Calculated properties

When the gas-phase dissociative ionization e⁻ + Si(SiMe3)F2 → SiF2⁺ + SiMe3 + 2 e⁻ is calculated with B2GP-PLYP-D3(BJ)//ωB97X-D3(BJ) (remark: not checked against measurements), the thermochemical reaction threshold ΔE(0 K) is 12.07 eV.
When an ordered alloy with Sn substituting for 1 of 32 Si atoms in silicon in Fd-3m, cubic (Si31Sn (I-43m), uncharged cell, stretched in the [111] direction with all other strains free to relax) is calculated with r²SCAN, the shortest Si–Si bond length at peak stress among bonds present in the unstrained crystal is 2.37 Å, the maximum Si-Si distance at maximum stress among pairs that are neighbors at zero strain is 2.82 Å, the min. Si-Sn distance at max. stress (neighbors defined at zero strain) is 2.6 Å and the length of the longest original Si–Sn bond at the stress maximum is 2.87 Å.
We ran r²SCAN on a Ga atom (neighbours O at 1.85, 1.85, 1.87 and 1.88 Å; nearest metal In at 3.06 Å; 3.54 Å from the defect) at an O vacancy holding one H (charge 0; as H on metal; the missing O was bonded to 2 In and 1 Ga; nearest metals Ga at 1.7 Å, In at 2.7 Å, Zn at 3.3 Å, Ga at 3.3 Å and In at 3.4 Å) in amorphous InGaZnO4 of low density (4.75 g/cm³) (remark: a learned potential made the glass) and found that its s-orbital spin population in the atom's PAW sphere is 0.004 electrons, its on-site p spin magnetisation within the PAW radius is 0.000 electrons and its spin-up minus spin-down d occupation in the atom's PAW sphere is 0.002 electrons.
We ran DD-r2SCAN on Ta_{i} in 4H-silicon carbide (spin state with total moment 0 μB for defect charge +1 and 1 μB for defect charge 0) (remark: a lower electronic state was found; such values missed their lab check) and found that its vertical emission energy for recombination of a conduction band electron with the defect in charge state +1 is 0.51 eV, its vertical photoionization energy for electron emission from charge state 0 is 1.58 eV, its vertical emission energy for recombination of a valence band hole with the defect in charge state 0 is 1.92 eV and its vertical optical transition energy for hole ionization at q = +1 is 2.99 eV.